Formula	Space group	System	Theory	Remark	Result
InGaZnO4	P2/m	W on In's site, with its cations ordered, on the In site with 6 O neighbours at a mean 2.19 Å, net spin 0 μB at charge +3 and 1 μB at charge +2	DD-r2SCAN + one-dimensional multiphonon theory with HSE06 coupling	from an extrapolated curve; near or past the s-wave limit, so it only shows fast capture; such values missed their lab check badly, and real capture can be far faster	direct multiphonon electron capture cross-section at room temperature, charge state +3 2.1e-13 cm²
monoclinic hafnium oxide	-	Sn-vacancy pair (Sn$_\text{Hf}$–V$_\text{O}$), O site, CN = 3 (Hf), d$_{avg}$ = 2.08 Å, M = 1 μB (q = -1), 0 μB (q = -2)	DD-r2SCAN + one-dimensional multiphonon theory with HSE06 coupling	such values missed their lab check badly, and real capture can be far faster	direct multiphonon electron capture cross-section at room temperature, charge state -1 1.1e-16 cm²
4H-silicon carbide	-	C self-interstitial (C$_\text{i}$), spin-polarized, total moment 1 μB at charge state -1 and 0 μB at charge state -2	HSE06 + one-dimensional multiphonon theory	such values missed their lab check badly, and real capture can be far faster	direct multiphonon electron capture cross-section at room temperature, charge state -1 1.3e-16 cm²; direct multiphonon electron capture cross-section at 150 K, charge state -1 3.9e-17 cm²; direct multiphonon electron capture cross-section at 450 K, charge state -1 2e-16 cm²; C$_{n}$ (300 K, direct multiphonon capture, defect charge q = -1 before capture) 2.5e-09 cm³/s; E$_{σ}$ for electron capture near 300 K, initial charge state q = -1 0.03 eV
α-quartz SiO2	P3221	interstitial Pt, net spin 1 μB at charge +1 and 0 μB at charge 0	HSE06 + one-dimensional multiphonon theory	depends on where the coupling is taken; such values missed their lab check badly, and real capture can be far faster	hole trapping cross-section at room temperature, direct multiphonon mechanism, trap charge 0 before capture 5.2e-22 cm²; hole trapping cross-section at 150 K, direct multiphonon mechanism, trap charge 0 before capture 2e-22 cm²; hole trapping cross-section at 450 K, direct multiphonon mechanism, trap charge 0 before capture 1.6e-21 cm²; direct multiphonon hole capture coefficient at room temperature for the defect in charge state 0 3e-15 cm³/s; thermal activation energy of σ$_{p}$ near 300 K, hole capture by the defect in charge state 0 0.06 eV